Within r2SCAN meta-GGA, a Ga atom (bonded to 5 O; 1.98 Å from the defect) at an O vacancy holding one H (charge +1; as H on metal; the missing O was bonded to 3 Ga; nearest metals Ga at 1.8 Å, Ga at 2.0 Å, Ga at 2.3 Å, Ga at 3.1 Å and Ga at 3.2 Å) in a-Ga₂O₃ (remark: such values missed their lab check; a learned potential made the glass) is found to have a C_Q(⁷¹Ga) of -27.1 MHz and an EFG asymmetry parameter η of 0.67.
Within r2SCAN with HSE06 band edges, an iridium-for-indium substitution in c-In₂O₃ (at the 8a Wyckoff position with 6 O nearest neighbours, average distance 2.18 Å) (remark: a lower state may be missing; such peaks were too low in GaN) is found to have a peak emission energy Eem for hole capture at charge +1 (if radiative) of 0.79 eV.
An In atom (neighbours O at 2.06, 2.07, 2.10, 2.15 and 2.16 Å; nearest metal Zn at 3.00 Å; 4.77 Å from the defect) at an O vacancy (charge +1; the missing O was bonded to 1 In and 2 Ga; nearest metals Ga at 1.8 Å, In at 2.3 Å, Ga at 3.0 Å, Zn at 3.1 Å and Ga at 3.4 Å) in In-Ga-Zn oxide (amorphous, 1:1:2 metal atomic ratio) was studied in LAK on r2SCAN geometries (remark: a learned potential made the glass; it may ionize in a larger cell; this form is never the stable one in HSE06), where its s-projected atomic spin population (PAW sphere) equals 0.011 electrons, its on-site p spin magnetisation within the PAW radius equals 0.006 electrons and its d-projected spin population within the atomic PAW sphere equals 0.002 electrons.
interstitial Cl in amorphous In-Ga-Zn oxide (In:Ga:Zn = 10:1:1) (Fermi level at the conduction band minimum, against ½Cl2) was studied in r2SCAN meta-GGA (remark: a learned potential made the glass; not checked against measurements), where its standard deviation of the defect formation energy across sites (q = -1) equals 0.57 eV.